At the harmonic transition-state theory on rev-vdW-DF2 level, the reaction cyclo[C(CF3)CHC(CF3)OSiHO]* → SiHOC(CF3)(CHC(CF3)(O))* on Ir(211) (remark: this method missed its lab check on barriers) shows a log10 of the forward rate constant in s⁻¹ (200 °C) of 6.0, a log10 of the forward rate constant in s⁻¹ (300 °C) of 7.3, a log10 of the forward rate constant in s⁻¹ (400 °C) of 8.1 and a log10 of the backward rate constant in s⁻¹ (300 °C) of 10.2.

At the harmonic transition-state theory on rev-vdW-DF2 level, the surface step RuCl₄* + Zn* → RuCl₃* + ZnCl* on the (0001) face of ruthenium (remark: this method missed its lab check on barriers; the saddle is only one stage's, and another may be higher; a lower path, on which other bonds change too, may exist; DFT didn't follow the whole path) shows a log10 of the forward rate constant in s⁻¹ (200 °C, per site at unit coverages) of 4.8, a log10 of the forward rate constant in s⁻¹ (300 °C, per site at unit coverages) of 6.3, a log10 of the forward rate constant in s⁻¹ (400 °C, per site at unit coverages) of 7.4 and a log10 of the backward rate constant in s⁻¹ (300 °C, per site at unit coverages) of 9.1.

According to harmonic transition-state theory on RPBE//rev-vdW-DF2, MoOCl<sub>4</sub>* → MoOCl<sub>3</sub>* + Cl* on Mo(110) precovered with 6.2 O/nm² (in-plane cell area 1.12 nm²) (remark: an adsorbed state may be short-lived; it may split as it lands; no saddle, as the path falls straight to the products; may be too fast, as any rise to the separated fragments isn't counted) has a log10 of the forward rate constant in s⁻¹ (200 °C) of 10.7, a log10 of the forward rate constant in s⁻¹ (300 °C) of 11.0 and a log10 of the forward rate constant in s⁻¹ (400 °C) of 11.1.

At the harmonic transition-state theory on RPBE//rev-vdW-DF2 level, the reaction SiH3F* → SiH3* + F* on Si-terminated tetragonal WSi2(112) shows a log10 of the forward rate constant in s⁻¹ (200 °C) of 3.0, a log10 of the forward rate constant in s⁻¹ (300 °C) of 4.3, a log10 of the forward rate constant in s⁻¹ (400 °C) of 5.3, a log10 of the backward rate constant in s⁻¹ (300 °C, per site at unit coverages) of -6.1 and a log10 of the reaction probability per collision from the gas (300 °C) of -11.5.